Formula; Space group; Functional; Remark; Enthalpy of mixing ΔH_mix from the R3m end members CdHg3SeTe3 and CdZn3SeTe3 [meV/atom]
ordered Cd0.25Zn0.5Hg0.25Se0.25Te0.75; Cm; LDA; doubtful: it includes the strain energy of another functional's geometry; 4.682